Calculated properties

According to r2SCAN with HSE06 band edges, ErAs/InAlP2(110) (remark: this method failed a lab check: a barrier's change between two contacts on one III–V crystal; this method failed a lab check: a barrier's change between two nitrides or other such compounds on Si or Ge; 4f levels left out) has an n-type barrier height of 1.22 eV and a p-type barrier height of 1.01 eV.
At the r2SCAN+rVV10 level, hexagonal Mg(0001) grown on hexagonal La(0001) shows a W_sep of 1.52 J m⁻², a smallest cross-interface atomic separation of 3.18 Å and a work function difference (Mg minus La) of 0.48 eV.
According to r2SCAN with HSE06 band edges, Y2C on 4H-SiC(0001) (remark: this method failed its lab check) has an n-type barrier height of 1.99 eV and a p-type barrier height of 1.14 eV.
According to r2SCAN+rVV10, Pm-3m SmRh(111) on Fm-3m Li2Se(111) has a smallest cross-interface atomic separation of 2.53 Å and an interface dipole Δ of 1.60 eV.
At the r2SCAN with HSE06 band edges level, crystalline WZrC2 on amorphous Al2O3 with 4.5 O/nm² between them (remark: a learned potential made the glass; doubtful) shows a p-type barrier height of 4.058 eV.
According to r2SCAN+rVV10 with HSE06 band edges, hexagonal Co(0001) deposited on hexagonal GaN(0001)A (remark: this method failed a lab check: a barrier's change between two metals on one substrate) has an n-type barrier height of 1.42 eV and a p-type barrier height of 1.78 eV.
According to DFT (r2SCAN), Nb3Se4 on AlGaAs2(110) has a γ_int of 0.81 J m⁻².
According to r2SCAN+rVV10, Ba(110) on MgSiN2(100) (β-NaFeO2 structure) (remark: this method failed its lab check) has a W_sep of 1.65 J m⁻², an adhesion work (no more than twice the surface energy of the metal) of 0.80 J m⁻² and a Young contact angle θY of 0 degrees.